Simulation summary

According to TPSS, WCu3 (P4/mmm) has a density of states within about 0.2 eV of the Fermi level of 0.537 states/eV per atom and a mean Fermi velocity of 5.082 10⁵ m/s.
At the DFT (LDA) level, Ag3Pt4Ir (P3m1) shows a density of states within about 0.2 eV of the Fermi level of 1.218 states/eV per atom.
At the DFT-HSE06 level, PbCdSnTe3 (P3m1) (+3.6% biaxial strain in the (0001) plane, other dimensions held) shows a theoretical band gap of 0.73 eV.
According to HSEsol, Sc2Ni9Ga (P4/mmm) (+2.4% biaxial strain in the (001) plane) has a density of states within about 0.4 eV of the Fermi level of 0.246 states/eV per atom, a spin polarisation near the Fermi level of -37.19 % and a largest spin moment on one atom of 0.691 μB.
According to MACE-MPA-0 (machine-learned potential), PdV7Ge4 (P-3m1) has a shear modulus (Hill average) of 43.17 GPa, a Young's modulus (Hill average) of 119.0 GPa, an elastic constant C11 of 229.5 GPa, an elastic constant C12 of 155.7 GPa, an elastic constant C13 of 124.6 GPa and an elastic constant C33 of 206.7 GPa.
According to MACE-MPA-0 (machine-learned potential), Ga3NiPdPtZr3 (P-62m) has a volume of 17.2 Å³ per atom.
At the PET-OMAD-S (machine-learned potential) level, GaAuSc (C2/m) shows a shear modulus (Hill average) of 38.57 GPa, a Young's modulus (Hill average) of 102.9 GPa, an energy relative to the P-6m2 structure of 29.47 meV/atom, a Poisson's ratio (Hill average) of 0.334, a longitudinal speed of sound in a polycrystal of 4.009 km/s and a transverse speed of sound in a polycrystal of 2.000 km/s.
At the DFT (LDA) level, NbTaTe8 (P422) (remark: doubtful: it includes the strain energy of another functional's geometry) shows a formation energy of -0.26 eV per atom.
According to HSE03, CoFePd2 (Imm2) has a theoretical band gap of 0.00 eV.
According to MACE-MPA-0 (machine-learned potential), Hg4MgS5 (P3m1) has a volume of 26.3 Å³ per atom.
According to rev-vdW-DF2, SnMo2S3Se3 (P3m1) has a density of states within about 0.2 eV of the Fermi level of 0.332 states/eV per atom.
According to DFT-HSE06, Zn2MgCl6 (C2/m) (-0.75% biaxial strain parallel to (001)) has a theoretical band gap of 5.96 eV.